Relaxed structures from a DFT study of these cases:
- a Si dangling bond (backed by two C and one N) with Sb in place of the Si near the interface of nitrided SiO2 on 4H-SiC(11-20)
- a Si dangling bond (backed by two C and one N) near the interface of nitrided SiO2 on 4H-SiC(11-20)

They can include metastable forms and reference structures, such as a clean host or a free molecule. Learned potentials proposed many of the starting structures, and made any amorphous part.

A periodic cell (C68H3N12O60SbSi106, charge -2), relaxed in r2SCAN:
250
Lattice="10.6618 0 0 0 10.0772 0 0.2082 1.0451 27.3764" pbc="T T T"
Si 2.636 0.168 0.598
C 2.724 2.128 0.555
Si 0.948 2.879 0.635
Si 8.017 0.4 0.725
Si 9.95 5.385 0.696
Si 6.194 7.815 0.715
C 6.304 9.688 0.696
Si 6.269 2.851 0.78
N 0.877 4.643 0.844
Si 4.588 5.283 0.778
Si 0.935 7.839 0.771
N 1.005 9.603 0.841
N 7.856 2.151 0.892
N 6.214 4.604 0.888
N 4.62 7.036 0.899
N 10.008 7.137 0.891
C 0.042 2.124 2.122
C 8.934 4.665 2.121
C 7.204 7.168 2.145
C 3.62 9.656 2.117
C 8.963 9.698 2.146
Si 0.076 0.236 2.169
Si 5.377 0.261 2.199
C 5.348 2.144 2.234
Si 3.583 2.742 2.202
Si 8.912 2.775 2.172
C 3.583 4.638 2.212
Si 1.819 5.269 2.204
Si 7.164 5.28 2.198
C 1.874 7.15 2.211
Si 3.644 7.75 2.209
Si 8.979 7.797 2.18
Si 2.719 0.214 3.711
Si 8.071 0.245 3.732
C 2.693 2.113 3.716
C 8.064 2.147 3.732
Si 0.917 2.749 3.722
C 0.935 4.641 3.74
Si 9.821 5.278 3.73
C 9.829 7.18 3.74
Si 6.297 7.795 3.735
C 0.938 9.683 3.73
C 6.286 9.687 3.72
Si 6.272 2.763 3.76
C 6.285 4.657 3.751
Si 4.494 5.27 3.764
C 4.516 7.171 3.759
Si 0.957 7.79 3.754
Si 0.06 0.235 5.282
Si 5.394 0.235 5.273
C 0.05 2.128 5.263
C 5.38 2.13 5.275
Si 3.599 2.746 5.276
Si 8.938 2.757 5.28
C 3.604 4.636 5.282
C 8.94 4.647 5.264
Si 1.826 5.267 5.288
Si 7.165 5.278 5.293
C 1.84 7.165 5.278
C 7.174 7.173 5.267
Si 3.619 7.792 5.292
Si 8.949 7.796 5.285
C 3.614 9.68 5.254
C 8.945 9.683 5.264
C 2.716 2.126 6.807
C 8.047 2.131 6.798
Si 0.939 2.75 6.819
Si 6.271 2.754 6.822
C 0.942 4.639 6.817
C 6.274 4.644 6.818
Si 4.496 5.269 6.83
Si 9.829 5.274 6.822
C 4.503 7.166 6.819
C 9.835 7.169 6.808
Si 0.949 7.79 6.822
Si 6.28 7.794 6.816
C 0.948 9.679 6.814
C 6.277 9.682 6.802
Si 2.723 10.31 6.815
Si 8.056 10.316 6.816
C 5.379 2.131 8.34
C 10.71 2.125 8.342
C 8.941 4.641 8.345
C 1.839 7.163 8.342
C 7.17 7.168 8.338
C 3.612 9.68 8.346
C 8.944 9.679 8.342
Si 3.602 2.75 8.365
Si 8.933 2.752 8.352
C 3.606 4.64 8.355
Si 1.827 5.267 8.369
Si 7.166 5.272 8.365
Si 3.614 7.791 8.367
Si 8.947 7.791 8.355
Si 5.391 10.316 8.352
Si 10.718 10.31 8.369
C 2.7 2.126 9.892
C 8.052 2.136 9.86
Si 0.919 2.739 9.91
Si 6.274 2.751 9.893
C 0.936 4.629 9.895
C 6.275 4.644 9.891
Si 4.5 5.271 9.902
Si 9.819 5.255 9.91
C 4.512 7.17 9.894
C 9.839 7.152 9.87
Si 0.951 7.783 9.886
Si 6.29 7.797 9.889
C 0.948 9.673 9.905
C 6.283 9.684 9.872
Si 2.72 10.308 9.905
Si 8.063 10.325 9.902
C 10.701 2.114 11.439
C 5.355 2.15 11.4
Si 3.588 2.754 11.442
C 3.613 4.649 11.429
C 8.928 4.626 11.445
Si 1.823 5.249 11.441
Si 7.161 5.271 11.446
C 1.849 7.155 11.396
C 7.179 7.172 11.406
Si 3.629 7.789 11.445
Si 8.97 7.788 11.416
C 3.614 9.685 11.438
C 8.951 9.664 11.415
Si 5.405 10.331 11.413
Si 8.899 2.717 11.484
Si 10.711 10.298 11.473
C 7.957 2.053 12.868
C 9.887 7.157 12.933
Si 0.989 7.773 12.95
C 6.289 9.676 12.941
C 2.667 2.136 13.011
Si 0.867 2.694 13.04
Si 6.304 2.744 12.965
C 0.92 4.608 12.997
C 6.272 4.652 13.012
Si 4.492 5.274 12.993
Si 9.821 5.26 12.993
C 4.557 7.16 13.007
Si 6.322 7.804 12.971
Si 2.703 10.33 12.988
Si 8.069 10.34 12.973
C 0.961 9.648 13.052
N 5.229 2.127 14.235
N 2.023 7.103 14.206
N 3.494 4.615 14.308
N 7.314 7.172 14.277
N 9.014 9.585 14.312
Si 5.356 10.451 14.348
N 10.706 1.935 14.372
Si 3.653 2.857 14.435
Si 1.88 5.372 14.415
Si 7.257 5.402 14.445
Si 8.944 7.842 14.412
Si 3.587 7.819 14.46
C 3.653 9.681 14.466
Si 10.606 10.308 14.535
C 9 4.822 14.606
H 3.136 10.04 15.365
Sb 9.159 2.832 15.57
O 6.327 10.09 15.586
O 9.719 7.244 15.73
O 6.426 4.969 15.78
O 0.962 5.258 15.775
Si 10.005 5.609 15.938
O 4.146 7.323 15.917
O 3.171 2.51 15.983
O 0.428 9.86 16.09
O 4.145 4.692 17.136
Si 5.73 5.06 17.2
Si 6.381 10.001 17.157
Si 3.334 3.32 17.383
Si 4.625 7.589 17.427
O 9.517 5.433 17.5
O 5.123 9.111 17.642
O 7.752 9.315 17.614
Si 0.526 9.937 17.701
O 6.399 1.383 17.806
O 5.83 6.564 17.777
O 1.898 3.572 18.05
O 0.403 1.394 18.175
O 6.412 3.998 18.213
O 1.947 9.398 18.274
O 4.214 2.517 18.507
O 3.441 7.322 18.506
O 10.076 9.127 18.592
Si 5.824 2.575 18.692
Si 0.912 2.683 18.963
Si 9.895 5.109 19.011
Si 8.526 9.285 19.015
O 10.283 3.574 19.347
O 0.508 6.035 19.428
Si 2.757 8.51 19.351
O 7.908 8.047 19.855
O 8.265 10.604 19.946
O 8.674 5.516 20.02
O 3.949 9.351 20.056
O 6.309 2.37 20.213
O 1.758 2.244 20.284
O 1.832 7.943 20.564
Si 0.706 6.824 20.817
Si 8.478 6.908 20.83
Si 7.207 1.242 20.943
O 9.944 7.454 21.295
Si 4.552 9.831 21.463
O 6.136 10.203 21.468
Si 2.32 1.878 21.729
O 3.722 1.089 21.818
O 1.084 5.769 21.998
O 8.062 1.996 22.107
O 7.505 6.686 22.098
O 1.169 0.988 22.463
O 4.3 8.639 22.535
O 2.614 3.195 22.637
O 9.718 4.121 22.66
O 7.028 4.257 22.939
Si 8.344 3.3 23.029
Si 0.195 5.169 23.21
Si 6.845 5.829 23.31
O 5.299 6.335 23.534
Si 4.934 7.912 23.824
O 10.152 6.361 24.01
O 6.387 8.556 24.053
Si 1.018 10.848 24.056
Si 2.309 3.396 24.212
O 1.201 4.552 24.307
O 10.127 10.729 24.42
O 1.899 9.588 24.511
O 8.585 2.801 24.562
O 7.655 6.003 24.712
O 1.643 2.055 24.821
O 7.556 10.54 25.005
O 3.612 3.734 25.086
Si 9.072 6.669 25.147
O 3.998 8.229 25.119
O 8.877 8.271 25.055
Si 8.893 1.346 25.187
Si 7.423 8.952 25.199
Si 2.841 9.178 25.763
Si 4.047 3.989 26.622
O 9.518 6.124 26.598
O 6.893 8.408 26.615
O 3.389 10.494 26.599
O 9.171 1.317 26.77
O 5.601 3.473 26.82
H 0.417 3.616 26.773
O 4.117 5.619 26.836
O 1.88 8.37 26.782
H 5.971 11.08 27.183

A periodic cell (C68H3N12O60SbSi106, charge -2), relaxed in r2SCAN:
250
Lattice="10.6618 0 0 0 10.0772 0 0.2082 1.0451 27.3764" pbc="T T T"
Si 2.644 0.172 0.61
C 2.731 2.128 0.558
Si 0.955 2.878 0.644
Si 8.02 0.398 0.739
Si 9.961 5.387 0.699
Si 6.197 7.814 0.727
C 6.308 9.687 0.703
Si 6.273 2.852 0.788
N 0.886 4.644 0.846
Si 4.592 5.282 0.785
Si 0.937 7.84 0.786
N 1.012 9.604 0.848
N 7.861 2.149 0.899
N 6.219 4.606 0.89
N 4.622 7.037 0.905
N 10.009 7.138 0.894
C 0.047 2.124 2.126
C 8.94 4.668 2.119
C 3.626 9.658 2.123
Si 0.08 0.238 2.179
Si 5.381 0.262 2.207
C 5.351 2.143 2.239
Si 3.588 2.743 2.207
Si 8.918 2.778 2.183
C 3.588 4.638 2.218
Si 1.825 5.271 2.214
Si 7.17 5.279 2.203
C 1.877 7.15 2.22
C 7.206 7.168 2.154
Si 3.645 7.753 2.222
Si 8.982 7.798 2.188
C 8.969 9.696 2.153
Si 2.722 0.211 3.715
Si 8.078 0.248 3.74
C 2.696 2.114 3.721
C 8.066 2.148 3.741
Si 0.917 2.755 3.728
C 0.942 4.643 3.746
Si 9.828 5.272 3.732
Si 6.299 7.797 3.744
C 0.942 9.684 3.74
C 6.292 9.688 3.731
Si 6.279 2.764 3.762
C 6.293 4.657 3.756
Si 4.498 5.275 3.77
C 4.519 7.172 3.768
C 9.831 7.178 3.751
Si 0.963 7.794 3.763
Si 0.062 0.238 5.284
Si 5.396 0.238 5.276
C 0.051 2.128 5.271
C 5.385 2.131 5.279
Si 3.602 2.751 5.279
Si 8.944 2.76 5.283
C 3.612 4.639 5.287
C 8.943 4.647 5.274
Si 1.834 5.267 5.286
Si 7.169 5.282 5.298
C 1.839 7.165 5.293
C 7.175 7.174 5.277
Si 3.617 7.796 5.292
Si 8.949 7.798 5.292
C 3.617 9.683 5.262
C 8.95 9.684 5.273
C 2.715 2.128 6.812
C 8.05 2.134 6.817
Si 0.943 2.753 6.812
Si 6.27 2.761 6.824
C 0.947 4.641 6.823
C 6.278 4.647 6.824
Si 4.501 5.266 6.827
Si 9.833 5.28 6.827
C 4.502 7.167 6.829
C 9.835 7.171 6.821
Si 0.949 7.793 6.827
Si 6.28 7.798 6.818
C 0.95 9.68 6.828
C 6.279 9.684 6.812
Si 2.724 10.315 6.816
Si 8.056 10.316 6.815
C 5.379 2.131 8.348
C 10.713 2.129 8.35
Si 5.388 10.317 8.345
Si 3.605 2.757 8.354
Si 8.935 2.76 8.368
C 3.607 4.644 8.362
C 8.946 4.644 8.357
Si 1.829 5.274 8.366
Si 7.171 5.272 8.356
C 1.839 7.167 8.355
C 7.168 7.169 8.35
Si 3.614 7.794 8.365
Si 8.944 7.794 8.353
C 3.612 9.682 8.354
C 8.945 9.683 8.353
Si 10.721 10.315 8.367
C 2.707 2.131 9.9
C 8.043 2.136 9.902
Si 0.923 2.752 9.904
Si 6.272 2.762 9.877
C 0.939 4.635 9.9
C 6.275 4.65 9.896
Si 4.498 5.28 9.901
Si 9.825 5.257 9.899
C 4.509 7.174 9.904
C 9.835 7.158 9.886
Si 0.951 7.788 9.888
Si 6.284 7.798 9.885
C 0.947 9.678 9.918
C 6.281 9.685 9.88
Si 2.72 10.313 9.897
Si 8.057 10.323 9.894
C 10.701 2.121 11.442
C 5.374 2.152 11.407
Si 3.588 2.765 11.444
C 3.618 4.653 11.435
Si 1.828 5.25 11.428
Si 7.146 5.286 11.441
C 1.845 7.159 11.41
C 7.175 7.181 11.418
Si 3.624 7.794 11.438
Si 8.966 7.793 11.417
C 3.612 9.692 11.445
C 8.946 9.68 11.425
Si 5.4 10.329 11.399
Si 8.922 2.743 11.467
C 8.918 4.637 11.456
Si 10.719 10.302 11.467
C 6.288 9.692 12.943
C 2.668 2.141 13.021
C 7.991 2.096 12.995
Si 0.881 2.707 13.015
Si 6.249 2.77 12.966
C 0.914 4.62 12.99
C 6.266 4.664 13.024
Si 4.48 5.281 12.987
Si 9.826 5.286 12.971
C 4.548 7.168 13.014
C 9.881 7.175 12.955
Si 0.993 7.776 12.955
Si 6.31 7.811 12.963
Si 2.708 10.334 12.988
Si 8.068 10.302 12.971
C 0.968 9.65 13.062
N 2.009 7.104 14.235
N 10.68 1.944 14.345
N 5.22 2.136 14.253
N 3.483 4.626 14.317
N 7.3 7.192 14.29
N 9.018 9.603 14.331
Si 3.638 2.871 14.44
Si 1.869 5.37 14.408
Si 8.93 7.849 14.419
Si 5.345 10.454 14.351
Si 7.231 5.433 14.451
Si 3.582 7.818 14.464
C 3.651 9.682 14.475
Si 10.637 10.307 14.537
C 8.986 4.807 14.583
Sb 8.786 2.688 15.026
H 3.138 10.047 15.374
O 6.341 10.123 15.583
O 6.434 4.998 15.807
O 0.918 5.2 15.756
O 9.663 7.215 15.763
Si 9.987 5.604 15.914
O 4.162 7.321 15.913
O 3.155 2.521 15.99
O 0.445 9.858 16.088
O 4.136 4.698 17.145
Si 5.718 5.075 17.222
Si 6.377 10.017 17.157
Si 3.327 3.324 17.393
O 9.535 5.171 17.424
Si 4.613 7.605 17.427
O 5.115 9.128 17.63
O 7.75 9.331 17.603
Si 0.519 9.968 17.703
O 6.401 1.405 17.793
O 5.808 6.578 17.805
O 0.367 1.44 18.131
O 1.892 3.573 18.071
O 6.399 4.008 18.23
O 1.941 9.459 18.297
O 4.21 2.515 18.508
O 3.403 7.351 18.474
O 10.069 9.148 18.581
Si 5.818 2.579 18.703
Si 0.926 2.668 18.995
Si 9.88 5.062 18.987
Si 8.517 9.293 19.012
O 0.454 6.06 19.347
O 10.308 3.561 19.414
Si 2.739 8.528 19.351
O 7.888 8.043 19.824
O 8.634 5.513 19.936
O 8.258 10.606 19.942
O 3.945 9.33 20.067
O 6.3 2.358 20.218
O 1.783 2.178 20.28
O 1.796 7.932 20.532
Si 0.67 6.809 20.767
Si 8.443 6.887 20.791
Si 7.201 1.232 20.954
O 9.91 7.429 21.253
Si 4.556 9.802 21.478
O 6.139 10.18 21.461
Si 2.332 1.85 21.748
O 3.733 1.062 21.835
O 1.045 5.732 21.924
O 8.056 1.986 22.11
O 7.475 6.647 22.052
O 1.171 0.973 22.472
O 4.308 8.606 22.537
O 2.629 3.18 22.629
O 9.696 4.12 22.648
O 7.013 4.238 22.94
Si 8.333 3.29 23.04
Si 0.185 5.165 23.181
Si 6.844 5.813 23.306
O 5.303 6.32 23.547
Si 4.939 7.897 23.845
O 10.166 6.372 23.977
O 6.394 8.541 24.056
Si 1.021 10.845 24.072
Si 2.319 3.399 24.208
O 1.21 4.557 24.261
O 10.129 10.729 24.425
O 1.909 9.59 24.52
O 8.586 2.794 24.565
O 7.686 5.994 24.683
O 1.642 2.064 24.815
O 8.883 8.269 25.045
O 7.559 10.533 24.998
O 3.612 3.745 25.088
Si 9.096 6.67 25.136
O 3.999 8.227 25.126
Si 8.893 1.339 25.199
Si 7.428 8.946 25.208
Si 2.845 9.178 25.781
Si 4.053 3.993 26.632
O 9.546 6.128 26.583
O 6.899 8.405 26.621
O 3.394 10.497 26.603
O 9.171 1.312 26.776
O 5.609 3.476 26.82
H 0.428 3.615 26.778
O 4.124 5.624 26.835
O 1.881 8.37 26.79
H 5.974 11.081 27.192

A periodic cell (C68H3N12O60SbSi106, charge +2), relaxed in r2SCAN:
250
Lattice="10.6618 0 0 0 10.0772 0 0.2082 1.0451 27.3764" pbc="T T T"
Si 2.62 0.176 0.577
C 2.708 2.138 0.551
Si 0.932 2.884 0.616
Si 8.004 0.41 0.709
Si 9.929 5.399 0.663
Si 6.182 7.826 0.695
C 6.287 9.7 0.694
Si 6.251 2.862 0.764
Si 4.568 5.299 0.758
Si 0.92 7.851 0.756
N 0.991 9.612 0.85
N 7.834 2.161 0.908
N 0.853 4.647 0.857
N 6.19 4.614 0.897
N 4.609 7.047 0.907
N 9.995 7.145 0.899
C 0.025 2.136 2.13
C 8.92 4.677 2.123
C 7.188 7.182 2.15
C 3.602 9.668 2.124
Si 0.061 0.246 2.16
Si 5.362 0.272 2.187
C 5.332 2.155 2.24
Si 3.563 2.751 2.181
Si 8.894 2.787 2.163
C 3.566 4.648 2.216
Si 1.803 5.286 2.188
Si 7.147 5.299 2.183
C 1.857 7.163 2.219
Si 3.631 7.763 2.197
Si 8.964 7.811 2.169
C 8.946 9.711 2.154
Si 2.711 0.225 3.701
Si 8.059 0.257 3.725
C 2.682 2.125 3.723
C 8.051 2.159 3.75
Si 0.902 2.759 3.708
C 0.919 4.649 3.75
Si 4.477 5.285 3.748
Si 9.804 5.296 3.711
C 9.816 7.192 3.747
Si 0.946 7.804 3.749
Si 6.287 7.809 3.723
C 0.925 9.695 3.739
C 6.273 9.7 3.724
Si 6.254 2.776 3.75
C 6.272 4.668 3.757
C 4.504 7.182 3.763
Si 0.055 0.246 5.281
Si 5.388 0.247 5.268
C 0.042 2.139 5.279
C 5.372 2.141 5.288
Si 3.585 2.758 5.265
Si 8.926 2.771 5.281
C 3.596 4.646 5.291
C 8.932 4.658 5.276
Si 1.814 5.283 5.277
Si 7.15 5.295 5.28
C 1.832 7.176 5.287
C 7.166 7.184 5.272
Si 3.614 7.805 5.288
Si 8.943 7.811 5.283
C 3.604 9.692 5.263
C 8.935 9.697 5.276
C 2.712 2.137 6.822
C 8.044 2.143 6.834
Si 0.932 2.764 6.815
Si 6.261 2.77 6.817
C 0.937 4.649 6.829
C 6.272 4.655 6.827
Si 4.487 5.284 6.821
Si 9.821 5.29 6.812
C 4.5 7.178 6.827
C 9.832 7.179 6.82
Si 0.949 7.804 6.825
Si 6.279 7.807 6.814
C 0.942 9.69 6.827
C 6.272 9.693 6.81
Si 2.721 10.322 6.816
Si 8.053 10.327 6.82
C 7.172 7.179 8.346
C 5.383 2.14 8.356
C 10.715 2.134 8.369
Si 3.6 2.764 8.364
Si 8.936 2.766 8.37
C 3.609 4.651 8.365
C 8.941 4.65 8.365
Si 1.828 5.282 8.362
Si 7.16 5.289 8.359
C 1.841 7.174 8.354
Si 3.62 7.803 8.371
Si 8.95 7.802 8.362
C 3.611 9.691 8.358
C 8.946 9.69 8.357
Si 5.391 10.325 8.353
Si 10.724 10.32 8.379
C 2.717 2.135 9.914
C 8.052 2.139 9.922
Si 0.938 2.756 9.912
Si 6.271 2.771 9.89
C 0.944 4.641 9.905
C 6.281 4.656 9.901
Si 4.501 5.285 9.901
Si 9.828 5.277 9.907
C 4.516 7.18 9.904
C 9.846 7.169 9.888
Si 0.963 7.795 9.9
Si 6.295 7.804 9.891
C 0.953 9.684 9.922
C 6.285 9.691 9.878
Si 2.731 10.319 9.917
Si 8.063 10.323 9.906
C 5.384 2.151 11.412
C 3.629 4.659 11.439
Si 1.84 5.264 11.441
Si 7.157 5.29 11.446
C 1.861 7.167 11.412
C 7.188 7.184 11.417
Si 8.977 7.797 11.434
C 8.957 9.685 11.433
Si 5.407 10.327 11.417
C 10.719 2.125 11.462
Si 3.599 2.769 11.457
Si 8.941 2.756 11.483
C 8.935 4.643 11.463
Si 3.642 7.798 11.458
C 3.623 9.694 11.453
Si 10.734 10.306 11.489
C 6.3 9.69 12.946
C 2.696 2.147 13.034
C 7.996 2.095 13.007
Si 0.922 2.72 13.032
Si 6.247 2.777 12.969
C 0.94 4.624 12.996
C 6.281 4.67 13.024
Si 4.49 5.292 13.007
Si 9.854 5.288 12.979
C 4.563 7.174 13.015
C 9.901 7.178 12.961
Si 1.014 7.78 12.977
Si 6.323 7.809 12.977
Si 2.731 10.339 13.014
Si 8.074 10.289 12.999
C 0.981 9.659 13.061
N 2.033 7.108 14.235
N 5.246 2.145 14.254
N 3.503 4.628 14.316
N 7.324 7.179 14.284
N 9.042 9.598 14.33
N 10.705 1.938 14.359
Si 1.898 5.378 14.433
Si 5.369 10.456 14.384
Si 3.662 2.876 14.484
Si 7.228 5.432 14.487
Si 3.607 7.824 14.492
Si 8.944 7.84 14.45
C 3.671 9.69 14.489
C 9 4.798 14.589
Si 10.67 10.281 14.577
Sb 8.859 2.671 14.953
H 3.166 10.047 15.398
O 6.395 10.124 15.573
O 0.924 5.194 15.745
O 6.45 4.933 15.808
O 9.679 7.203 15.771
O 4.201 7.306 15.902
O 3.165 2.514 15.999
Si 10.002 5.598 15.961
O 0.474 9.83 16.084
O 4.152 4.677 17.13
Si 5.732 5.049 17.246
Si 6.411 10.016 17.168
Si 3.339 3.312 17.43
O 9.532 5.108 17.421
Si 4.643 7.596 17.435
O 5.138 9.125 17.592
O 7.788 9.334 17.592
Si 0.545 9.948 17.73
O 6.418 1.422 17.752
O 5.847 6.566 17.768
O 0.377 1.435 18.074
O 1.891 3.559 18.066
O 6.416 3.992 18.244
O 1.973 9.444 18.285
O 3.42 7.332 18.449
O 4.228 2.498 18.518
O 10.089 9.125 18.575
Si 5.838 2.558 18.722
Si 0.925 2.642 18.992
Si 9.87 5.025 19.011
Si 8.535 9.268 19.023
O 0.441 6.029 19.332
O 10.296 3.518 19.404
Si 2.758 8.5 19.354
O 7.889 8.008 19.793
O 8.614 5.481 19.928
O 8.274 10.578 19.948
O 3.978 9.285 20.057
O 6.321 2.317 20.222
O 1.781 2.126 20.254
O 1.794 7.904 20.507
Si 0.666 6.785 20.756
Si 8.432 6.861 20.784
Si 7.217 1.193 20.974
O 9.902 7.401 21.236
Si 4.566 9.775 21.477
O 6.151 10.142 21.469
Si 2.334 1.816 21.729
O 3.736 1.036 21.809
O 1.043 5.709 21.911
O 7.461 6.631 22.044
O 8.064 1.953 22.128
O 1.169 0.948 22.461
O 4.29 8.594 22.546
O 2.621 3.155 22.602
O 9.684 4.112 22.639
O 7.001 4.214 22.936
Si 8.327 3.276 23.034
Si 0.181 5.147 23.165
Si 6.829 5.79 23.29
O 5.294 6.303 23.556
Si 4.934 7.879 23.837
O 10.176 6.357 23.978
O 6.386 8.533 24.057
Si 1.016 10.829 24.056
Si 2.305 3.377 24.172
O 1.197 4.531 24.253
O 10.13 10.711 24.439
O 1.897 9.57 24.522
O 8.585 2.792 24.57
O 7.674 5.98 24.673
O 1.652 2.041 24.81
O 7.555 10.526 25.034
O 3.595 3.737 25.069
Si 9.083 6.656 25.102
O 4.01 8.214 25.145
O 8.883 8.257 25.054
Si 8.893 1.336 25.184
Si 7.428 8.935 25.189
Si 2.845 9.163 25.756
Si 4.029 3.997 26.591
O 9.514 6.121 26.579
O 6.902 8.397 26.623
O 3.383 10.485 26.614
O 9.171 1.33 26.78
O 5.58 3.481 26.823
H 0.385 3.621 26.768
O 4.089 5.625 26.839
O 1.887 8.364 26.801
H 5.961 11.088 27.175
